Simulation summary

Crystal, System, Functional, Remark, Result
zeta-Nb2O5, substitutional gold impurity at the niobium site, HSE06, -, "distance from the Au atom to its nearest neighbour, O (charge -4) 1.96 Å; displacement of the Au atom from the lattice site (charge -4) 0.98 Å"
trigonal YOF, substitutional gold impurity at the yttrium site, DD-RSH-CAM, this charge state isn't settled, "distance from the Au atom to its nearest neighbour, O (charge +1) 1.91 Å; displacement of the Au atom from the lattice site (charge +1) 1.04 Å; distance from the Au atom to its nearest neighbour, O (charge 0) 1.90 Å; displacement of the Au atom from the lattice site (charge 0) 1.05 Å; distance from the Au atom to its nearest neighbour, O (charge -1) 2.04 Å; displacement of the Au atom from the lattice site (charge -1) 0.84 Å"